Computed values

tetragonal CoNi4Zn in P4/mmm, tetragonal by r2SCAN → real part of the dielectric function at 633 nm -12, dielectric loss factor ε″ at 633 nm wavelength 19
monoclinic Y2Ir2Si2C in C2/m, monoclinic by r2SCAN → real part of the dielectric function at 633 nm 2.0, dielectric loss factor ε″ at 633 nm wavelength 11
orthorhombic Zr5RuRh2 in Pbam, orthorhombic by r2SCAN → real part of the dielectric function at 633 nm -5.0, dielectric loss factor ε″ at 633 nm wavelength 26
rhombohedral Ag4Sn2Se5 in R-3m, rhombohedral by r²SCAN+rVV10 → real part of the dielectric function at 633 nm 11, dielectric loss factor ε″ at 633 nm wavelength 8.7
Cu2AuInS4 in I-42m by r2SCAN → real part of the dielectric function at 633 nm 0.85, dielectric loss factor ε″ at 633 nm wavelength 0.72
tetragonal Ti5Ni2Ge in I4/mcm, tetragonal by r2SCAN → real part of the dielectric function at 633 nm 2.3, dielectric loss factor ε″ at 633 nm wavelength 19
orthorhombic LaAu in Pnma, orthorhombic by r2SCAN → real part of the dielectric function at 633 nm -7.4, dielectric loss factor ε″ at 633 nm wavelength 14
hexagonal ZrSnS2 in P63/mmc, hexagonal by r2SCAN → real part of the dielectric function at 633 nm 1.6, dielectric loss factor ε″ at 633 nm wavelength 7.9
orthorhombic ordered Sr0.5Ca0.5Ag5 in Pmmm, orthorhombic by r2SCAN → real part of the dielectric function at 633 nm -15, dielectric loss factor ε″ at 633 nm wavelength 5.9
monoclinic Y2Ru2Al in C2/c, monoclinic by r2SCAN → real part of the dielectric function at 633 nm 2.2, dielectric loss factor ε″ at 633 nm wavelength 23
orthorhombic Y2Pd4Ga5 in Fmmm, orthorhombic by r2SCAN → real part of the dielectric function at 633 nm -4.4, dielectric loss factor ε″ at 633 nm wavelength 18
tetragonal Ru2MoGe in P4/mmm, tetragonal by r2SCAN → real part of the dielectric function at 633 nm 0.67, dielectric loss factor ε″ at 633 nm wavelength 35
orthorhombic LaIrCuIn5 in Imm2, orthorhombic by r2SCAN → real part of the dielectric function at 633 nm -4.1, dielectric loss factor ε″ at 633 nm wavelength 24
hexagonal SrCu4Ga6 in P-6m2, hexagonal by r2SCAN → real part of the dielectric function at 633 nm -17, dielectric loss factor ε″ at 633 nm wavelength 25
orthorhombic Ta2Ru3Pd3 in Pmmm, orthorhombic by r2SCAN → real part of the dielectric function at 633 nm 7.3, dielectric loss factor ε″ at 633 nm wavelength 42
Sc2Ni5GaB2 in P4/mbm by r2SCAN → real part of the dielectric function at 633 nm 0.97, dielectric loss factor ε″ at 633 nm wavelength 14
orthorhombic Hf4GeC2 in Cmcm, orthorhombic by r2SCAN → real part of the dielectric function at 633 nm 5.1, dielectric loss factor ε″ at 633 nm wavelength 12
orthorhombic HfRh6Al5 in Cmmm, orthorhombic by r2SCAN → real part of the dielectric function at 633 nm 2.8, dielectric loss factor ε″ at 633 nm wavelength 15
orthorhombic La2MgAl2 in Cmmm, orthorhombic by r2SCAN → real part of the dielectric function at 633 nm -2.4, dielectric loss factor ε″ at 633 nm wavelength 22
hexagonal BaRh3Ga2 in P6/mmm, hexagonal by r2SCAN → real part of the dielectric function at 633 nm -3.3, dielectric loss factor ε″ at 633 nm wavelength 10
tetragonal CoRhAl2 in P4/mmm, tetragonal by r2SCAN → real part of the dielectric function at 633 nm 1.5, dielectric loss factor ε″ at 633 nm wavelength 18
orthorhombic LaAuSn2 in Immm, orthorhombic by r2SCAN → real part of the dielectric function at 633 nm 2.8, dielectric loss factor ε″ at 633 nm wavelength 20
rhombohedral Mg2Nb2Ir3 in R-3m, rhombohedral by r2SCAN → real part of the dielectric function at 633 nm 9.7, dielectric loss factor ε″ at 633 nm wavelength 22
monoclinic ZrNbSe4 in C2/m, monoclinic by r²SCAN+rVV10 → real part of the dielectric function at 633 nm 2.2, dielectric loss factor ε″ at 633 nm wavelength 8.3